| Formula | Space group | Functional | Result |
|---|---|---|---|
| Sc2BiO | P4/nmm | DFT-r2SCAN | clean-limit coherence length (r2SCAN) 2097 nm; clean-limit London penetration depth 71 nm; r2SCAN product λ⟨ω²⟩ of EPC constant and mean square phonon frequency 251 meV²; α²F-weighted log-average phonon energy from r2SCAN 18.0 meV |
| SrAgIn4 | Cmcm | DFT-r2SCAN | clean-limit coherence length (r2SCAN) 1073 nm; London magnetic penetration depth of the defect-free crystal from r2SCAN 53 nm; r2SCAN product λ⟨ω²⟩ of EPC constant and mean square phonon frequency 44 meV²; α²F-weighted log-average phonon energy from r2SCAN 7.3 meV; depairing current density J_d of the defect-free crystal 3.3 MA/cm² |
| Ca3Sn5 | Cmcm | DFT-r2SCAN | clean-limit coherence length (r2SCAN) 578 nm; London magnetic penetration depth of the defect-free crystal from r2SCAN 75 nm; λ⟨ω²⟩ 71.5 meV²; α²F-weighted log-average phonon energy from r2SCAN 9.6 meV |
| Nd4SbTe3 | I4/mmm | DFT-r2SCAN | clean-limit coherence length (r2SCAN) 3387 nm; London magnetic penetration depth of the defect-free crystal from r2SCAN 53 nm; r2SCAN product λ⟨ω²⟩ of EPC constant and mean square phonon frequency 48 meV²; α²F-weighted log-average phonon energy from r2SCAN 9.3 meV; superconducting thermodynamic critical field B_c at T = 0 K 1 mT |